Q: What does r2SCAN meta-GGA give for Ag$_{6}$Cd$_{3}$Sb$_{4}$Se$_{9}$S$_{3}$ [R3, no. 146]?
A: The volumetric mass density is 5.44 g cm⁻³, the E$_{hull}$ (compound itself excluded from the hull) is 27 meV per atom and the cohesive energy (E$_{coh}$) is 2.82 eV/atom.

Task: estimate the r2SCAN meta-GGA result for SrLaGaSnO$_{6}$ [P2$_{1}$, no. 4].
Answer: B$_{0}$ 171 GPa

Q: What does r2SCAN meta-GGA give for Gd$_{2}$Be$_{3}$W$_{2}$O$_{12}$ (gadolinium beryllium tungsten oxide) [I4$_{1}$/acd, no. 142]?
A: The B$_{0}$ is 165 GPa.

Task: estimate the DD-r2SCANH with spin-orbit coupling result for cubic double perovskite Sr$_{2}$AlNbO$_{6}$.
Answer: calculated VBM–CBM gap 5.5 eV